Simulation summary

[PBEsol on r2SCAN+rVV10 geometries] short-circuited SrRuO3(001)/wurtzite Al0.67Sc0.33N(0001)/SrRuO3(001) capacitor with RuO2-terminated electrodes, 8 cation planes thick, ordered alloy with zigzag chains of the rarer cation, cubic perovskite SrRuO3 strained to fit the film, single domain (remark: the same calculation in HSE06 missed its lab check; the electrode is strained by up to 6.2%; an electrode reconstructed; an interface reacted; a band edge is near the Fermi level in r2SCAN+rVV10, so carriers may spill into the film): electron injection barrier at the electrode from which the polarization points away = 2.29 eV, electron Schottky barrier height with polarization pointing toward the interface = 1.06 eV, EF − EV at the interface that the polarisation points away from = 0.06 eV, hole injection barrier at the electrode to which the polarization points = 1.29 eV
[HSE06 band edges on the r2SCAN+rVV10 line-up] MFM capacitor at V = 0 (film: Pca21 HfO2 (001), both electrodes: VN (111) with N termination), NaCl-type VN strained onto a film of 8 cation planes, sharp-interface monodomain model, polarization relative to the cubic CaF₂-type structure (remark: this method missed its lab check; an electrode reconstructed): electron injection barrier at the electrode from which the polarization points away = 2.96 eV, electron Schottky barrier height with polarization pointing toward the interface = 4.53 eV, EF − EV at the interface that the polarisation points away from = 3.28 eV, hole injection barrier at the electrode to which the polarization points = 1.71 eV
[PBEsol with a finer k-mesh on r2SCAN+rVV10 geometries] Pt(001)/P4mm-PbTiO3(001)/Pt(001) junction in short circuit, 17 cation planes thick, ending in TiO2, fcc Pt strained to fit the film, abrupt single-domain model, with Nb in place of all the outermost cations at its top interface, polarized away from the top interface (remark: the same calculation in HSE06 missed its lab check; a band edge may be pinned at the Fermi level): electron injection barrier at the electrode from which the polarization points away = 0.31 eV, electron Schottky barrier height with polarization pointing toward the interface = 0.37 eV, EF − EV at the interface that the polarisation points away from = 1.39 eV, hole injection barrier at the electrode to which the polarization points = 1.33 eV
[HSE06 band edges on the r2SCAN+rVV10 line-up] wurtzite-type Ga0.67Sc0.33N(0001) capacitor with N-terminated NbN(111) electrodes at zero bias, idealized single-domain stack with sharp interfaces, film of 8 cation planes with minority cations ordered in zigzag chains, its in-plane lattice imposed on NbN (NaCl prototype) (remark: this method missed its lab check; the electrode is strained by up to 6.2%; an electrode reconstructed): electron injection barrier at the electrode from which the polarization points away = 2.31 eV, electron Schottky barrier height with polarization pointing toward the interface = 1.77 eV, EF − EV at the interface that the polarisation points away from = 1.99 eV, hole injection barrier at the electrode to which the polarization points = 2.52 eV
[HSE06 band edges on the r2SCAN+rVV10 line-up] short-circuited Pt(111)/wurtzite Al0.67Sc0.33N(0001)/Pt(111) capacitor, 8 cation planes thick, ordered alloy with zigzag chains of the rarer cation, fcc Pt strained to fit the film, abrupt single-domain model, with Mg in place of all the outermost cations at its top interface, polarized away from the top interface (remark: this method missed its lab check): electron injection barrier at the electrode from which the polarization points away = 2.51 eV, electron Schottky barrier height with polarization pointing toward the interface = 2.45 eV, EF − EV at the interface that the polarisation points away from = 1.67 eV, hole injection barrier at the electrode to which the polarization points = 1.73 eV
[PBEsol with a finer k-mesh on r2SCAN+rVV10 geometries] t-KNbO3(001) (space group P4mm) between Ru-terminated RuAl(001) electrodes in short circuit, 17 cation layers, KO-terminated, CsCl-type RuAl strained to match the film, abrupt interfaces, single domain (remark: the same calculation in HSE06 missed its lab check; the electrode is strained by up to 5.8%; sensitive to the k-mesh; carriers spilled into the film in r2SCAN+rVV10, so barriers and fields reflect a pinned band edge, not the interface): electron injection barrier at the electrode from which the polarization points away = 0.06 eV, electron Schottky barrier height with polarization pointing toward the interface = -0.20 eV, EF − EV at the interface that the polarisation points away from = 1.49 eV, hole injection barrier at the electrode to which the polarization points = 1.75 eV
[RPBE on r2SCAN+rVV10 geometries] short-circuited W(110)/wurtzite AlN(0001)/W(110) capacitor, thickness 6 cation planes, bcc-W strained in plane to the ferroelectric, atomically sharp interfaces, monodomain (remark: the same calculation in HSE06 missed its lab check; the film is so thin that its interfaces distort its middle): electron injection barrier at the electrode from which the polarization points away = 1.72 eV, electron Schottky barrier height with polarization pointing toward the interface = 2.58 eV, EF − EV at the interface that the polarisation points away from = 2.65 eV, hole injection barrier at the electrode to which the polarization points = 1.79 eV
[LDA on r2SCAN+rVV10 geometries] Ru/o-Hf0.5Zr0.5O2/Ru stack in short circuit ((111)-oriented Pca2_1 film, (0001)-oriented metal), 6 cation planes thick, ordered alloy, at +2% biaxial strain, hcp Ru strained to fit the film, abrupt single-domain model, polarization counted from cubic fluorite (remark: the same calculation in HSE06 missed its lab check): electron injection barrier at the electrode from which the polarization points away = 1.52 eV, electron Schottky barrier height with polarization pointing toward the interface = 1.69 eV, EF − EV at the interface that the polarisation points away from = 2.38 eV, hole injection barrier at the electrode to which the polarization points = 2.22 eV
[r2SCAN+rVV10] short-circuited SrRuO3/BaTiO3/SrRuO3 (001) capacitor with a tetragonal P4mm film and RuO2-terminated electrodes, 17 cation planes thick, ending in BaO, cubic perovskite SrRuO3 strained to fit the film, abrupt single-domain model, with Pb in place of all the outermost cations at its top interface, polarized toward the top interface (remark: the same calculation in HSE06 missed its lab check; sensitive to spin): electron injection barrier at the electrode from which the polarization points away = 1.09 eV, electron Schottky barrier height with polarization pointing toward the interface = 0.36 eV, EF − EV at the interface that the polarisation points away from = 1.12 eV, hole injection barrier at the electrode to which the polarization points = 1.85 eV
[HSE06 band edges on the r2SCAN+rVV10 line-up] W/o-Hf0.5Zr0.5O2/W stack in short circuit ((001)-oriented Pca2_1 film, (110)-oriented metal), 8 cation planes thick, ordered alloy, bcc W strained to fit the film, abrupt single-domain model, polarization counted from cubic fluorite, with 1 O removed for each outermost cation at its top interface, polarized away from the top interface (remark: this method missed its lab check): electron injection barrier at the electrode from which the polarization points away = 1.94 eV, electron Schottky barrier height with polarization pointing toward the interface = 2.35 eV, EF − EV at the interface that the polarisation points away from = 3.84 eV, hole injection barrier at the electrode to which the polarization points = 3.43 eV
[LDA on r2SCAN+rVV10 geometries] TiN(110)/wz-AlN(0001)/TiN(110) stack in short circuit, 8 cation layers thick, rock-salt TiN strained to match the film, abrupt interfaces, single domain (remark: the same calculation in HSE06 missed its lab check; the electrode is strained by up to 6.0%): electron injection barrier at the electrode from which the polarization points away = 3.16 eV, electron Schottky barrier height with polarization pointing toward the interface = 1.76 eV, EF − EV at the interface that the polarisation points away from = 1.11 eV, hole injection barrier at the electrode to which the polarization points = 2.52 eV
[PBEsol with a finer k-mesh on r2SCAN+rVV10 geometries] wurtzite-type Al0.67Sc0.33N(0001) capacitor with Nb-terminated NbN(111) electrodes at zero bias, idealized single-domain stack with sharp interfaces, film of 8 cation planes with minority cations ordered in zigzag chains, its in-plane lattice imposed on NbN (NaCl prototype) (remark: the same calculation in HSE06 missed its lab check; the electrode is strained by up to 5.0%; a band edge may be pinned at the Fermi level): electron injection barrier at the electrode from which the polarization points away = 0.75 eV, electron Schottky barrier height with polarization pointing toward the interface = 0.18 eV, EF − EV at the interface that the polarisation points away from = 1.88 eV, hole injection barrier at the electrode to which the polarization points = 2.45 eV
[r2SCAN+rVV10] a shorted capacitor of polar (Pca21) Hf0.5Zr0.5O2 (111) between W-ended WN(0001) electrodes, 6 cation planes thick, ordered alloy, NiAs-type WN strained to fit the film, abrupt single-domain model, polarization counted from cubic fluorite (remark: the same calculation in HSE06 missed its lab check): electron injection barrier at the electrode from which the polarization points away = 1.36 eV, electron Schottky barrier height with polarization pointing toward the interface = 1.99 eV, EF − EV at the interface that the polarisation points away from = 3.21 eV, hole injection barrier at the electrode to which the polarization points = 2.58 eV
[PBEsol on r2SCAN+rVV10 geometries] a shorted capacitor of polar (Pca21) Hf0.5Zr0.5O2 (001) between Si-ended CoSi2(001) electrodes, 6 cation planes thick, ordered alloy, fluorite-type CoSi2 strained to fit the film, abrupt single-domain model, polarization counted from cubic fluorite (remark: the same calculation in HSE06 missed its lab check; the electrode is strained by up to 5.1%; the film is so thin that its interfaces distort its middle): electron injection barrier at the electrode from which the polarization points away = 1.30 eV, electron Schottky barrier height with polarization pointing toward the interface = 1.24 eV, EF − EV at the interface that the polarisation points away from = 2.78 eV, hole injection barrier at the electrode to which the polarization points = 2.85 eV
[RPBE on r2SCAN+rVV10 geometries] wurtzite-type Zn0.67Mg0.33O(0001) capacitor with N-terminated NbN(111) electrodes at zero bias, idealized single-domain stack with sharp interfaces, film of 8 cation planes with minority cations ordered in zigzag chains, its in-plane lattice imposed on NbN (NaCl prototype) (remark: the same calculation in HSE06 missed its lab check; an electrode reconstructed; a band edge is near the Fermi level in r2SCAN+rVV10, so carriers may spill into the film): electron injection barrier at the electrode from which the polarization points away = -0.01 eV, electron Schottky barrier height with polarization pointing toward the interface = 0.17 eV, EF − EV at the interface that the polarisation points away from = 1.84 eV, hole injection barrier at the electrode to which the polarization points = 1.67 eV
[PBEsol on r2SCAN+rVV10 geometries] short-circuited SrRuO3/PbZr0.5Ti0.5O3/SrRuO3 (001) capacitor with a tetragonal P4mm film and SrO-terminated electrodes, 17 cation planes thick, ending in (Zr,Ti)O2, ordered alloy, cubic perovskite SrRuO3 strained to fit the film, abrupt single-domain model (remark: the same calculation in HSE06 missed its lab check; sensitive to spin; a band edge is near the Fermi level in r2SCAN+rVV10, so carriers may spill into the film): electron injection barrier at the electrode from which the polarization points away = 1.81 eV, electron Schottky barrier height with polarization pointing toward the interface = -0.02 eV, EF − EV at the interface that the polarisation points away from = 0.62 eV, hole injection barrier at the electrode to which the polarization points = 2.45 eV